DFT results

At the PBEsol ΔSCF on r2SCAN+rVV10 geometries level, a Ti atom (in C2H7O3Ti; bonded to 3 O, and to 2 O of the surface) of the adsorbed product of the step O-Ti(OMe)3* + H2O → O-Ti(OH)(OMe)2* + MeOH (earlier: Ti(OMe)4 monomer binds at O-H and loses OMe as MeOH) on anatase TiO2(001) hydroxylated to 4.7 terminal OH groups/nm² (surface concentration Γ = 0.78 nm⁻²) (remark: its lab check passed, but had no case like this; the real surface's full reconstruction is left out; its calibration, in a metal, may not carry over; the product may have lower forms; less sure for a transition metal in a compound) shows a BE(Ti 2p3/2) relative to E_vac of the surface prior to adsorption (single-line experimental calibration) of 462.69 eV.
According to PBEsol ΔSCF on r2SCAN+rVV10 geometries, a surface Ti atom (bonded to 8 Si, and to O and C of the adsorbate; level with the adsorbate-free surface's top heavy atom) beside reacted W(CO)6 (split into C6O5W (on Si and Ti) and O (on Si and Ti)) on clean C54-TiSi2(001) (surface concentration Γ = 0.64 nm⁻²) (remark: its lab check passed, but had no case like this; the thin slab distorts; the surface is metastable, as it has a lower form; its calibration, in a metal, may not carry over; other products may be lower) has a Ti 2p3/2 binding energy (referenced to the Fermi level, calibrated to one measured line) of 454.01 eV.
At the PBEsol ΔSCF on r2SCAN+rVV10 geometries level, a surface Ti atom (bonded to 5 N, and to Cl of the adsorbate; level with the adsorbate-free surface's top heavy atom; one of 4 alike) beside intact adsorbed WCl5 on bare TiN(100) surface (surface concentration Γ = 0.86 nm⁻²) (remark: its lab check passed, but had no case like this; its calibration, in a metal, may not carry over) shows a Ti 2p3/2 binding energy (referenced to the Fermi level, calibrated to one measured line) of 454.82 eV.
At the r2SCAN ΔSCF level, a Ti atom (bonded to 3 N at 1.99 to 2.08 Å, 2 O at 2.17 to 2.27 Å and 1 Cl at 2.45 Å; bonded to the added Cl; in the electrode's outer plane that the polarization points towards) at interstitial Cl (1.5 Å into the orthorhombic Hf0.5Zr0.5O2 from the electrode's outer plane that the polarization points towards) in a stack of TiN(111)/orthorhombic Hf0.5Zr0.5O2/TiN(111) stack with 5.6 additional O atoms per nm² (remark: atoms' shifts narrowly missed their lab check; one small model of the interface; the oxide has a head-to-head domain wall; includes a wider rearrangement of the stack; atoms move off their sites) shows a Ti 2p3/2 BE (vs. EF, calibrated to one measured line) of 454.60 eV and a shift in the titanium 2p binding energy from its average in the interior of the electrode in the structure without the defect of -0.55 eV.
At the r2SCAN ΔSCF on r2SCAN+rVV10 geometries level, a Ti atom (in Cl2Ti; bonded to 2 Cl, and to 4 Pt of the surface) of the adsorbed product of the step TiCl3* → TiCl2* + Cl* (earlier: TiCl4 dissociates at its bond to Cl) on adsorbate-free Pt(111) (surface concentration Γ = 0.94 nm⁻²) (remark: its lab check passed, but had no case like this; the program warned about the relaxation's electronic state; its calibration, in a metal, may not carry over; the product may have lower forms; less sure for a transition metal in a compound) shows a Ti 2p3/2 binding energy (referenced to the Fermi level, calibrated to one measured line) of 455.19 eV.
According to RPBE ΔSCF on r2SCAN+rVV10 geometries, a Ti atom (bonded to 4 N) of intact adsorbed Ti(NMe2)4 on bare W(110) (coverage 0.88 per nm²) (remark: its lab check passed, but had no case like this; its calibration, in a metal, may not carry over; at best metastable, as a reacted form is lower; less sure for a transition metal in a compound) has a Ti 2p3/2 binding energy (referenced to the Fermi level, calibrated to one measured line) of 454.73 eV.
At the r2SCAN ΔSCF on r2SCAN+rVV10 geometries level, a Ti atom (in C6H18N3Ti; bonded to 3 N, and to 3 Cu of the surface) of the adsorbed product of the step Ti(NMe2)4 → Ti(NMe2)3* + NMe2* on bare Cu(100) (coverage 0.99 per nm²) (remark: its lab check passed, but had no case like this; its calibration, in a metal, may not carry over; the product may have lower forms; less sure for a transition metal in a compound) shows a Ti 2p3/2 binding energy (referenced to the Fermi level, calibrated to one measured line) of 455.14 eV.